Calculated properties

Within r2SCAN, Sr2Cu(SeO3)3 (P-1) is found to have an energy separation to the next valence band of the same spin of 0.11 eV.